Computed values

At the r²SCAN+SOC level, La substituting for Zr (8-fold site) in Zr3GeO8 in I-42m (1 in 12) shows a calculated widest gap near the Fermi level of 4.574 eV and a calculated gap between filled and empty levels of 0.000 eV.